1. vanadium cobalt boride (V<sub>2</sub>CoB<sub>2</sub>) (Immm): r2SCAN net magnetic moment μ 0.0 μ_B/atom
2. Nd-Cu-Bi compound Nd<sub>3</sub>Cu<sub>3</sub>Bi<sub>4</sub> (I-43d): PBE (remark: 4f moments left out) net magnetic moment μ 0.0 μ_B/atom
3. CaFe2O4 (Fd-3m): r2SCAN+U+rVV10 net magnetic moment μ 0.0 μ_B/atom
4. ordered Cs<sub>0.5</sub>K<sub>0.5</sub>I<sub>0.5</sub>Br<sub>0.5</sub> (Pmma): PBE net magnetic moment μ 0.0 μ_B/atom